formula; space group; theory; magnetic moment per atom [μB/atom]
CaCu2Sn2; I4/mmm; r2SCAN; 0.00
NiAs-type RhBi; -; r2SCAN; 0.00
Ti2Rh5Al; Pbam; r2SCAN; 0.00
Ca2SbI; R-3m; r2SCAN+rVV10; 0.00
Ag2SiS3; Cmc2_1; r2SCAN; 0.00
RhSb; Pnma; r2SCAN; 0.00
TlLuTe2; R-3m; r2SCAN+rVV10; 0.00
chalcopyrite copper gallium sulfide; I-42d; r2SCAN; 0.00
LaRh5Si2; Immm; PBEsol; 0.00
vacancy-ordered double perovskite Rb2TiCl6; Fm-3m; r2SCAN+rVV10; 0.00
potassium hexabromohafnate (K2HfBr6); Fm-3m; r2SCAN+rVV10; 0.00
Mg2VN3; Cmc2_1; r2SCAN; 0.00
vacancy-ordered double perovskite Rb2HfCl6; Fm-3m; r2SCAN+rVV10; 0.00